Simulation summary

Formula  Theory  Remark  Segregation energy referenced to the solute's lowest-energy site in bulk Rh (negative values favor segregation) [eV]
diffusion of zinc along a Σ7 (321)[-111] symmetrical tilt grain boundary in face-centered cubic rhodium  r2SCAN meta-GGA  this method missed its lab check  -0.14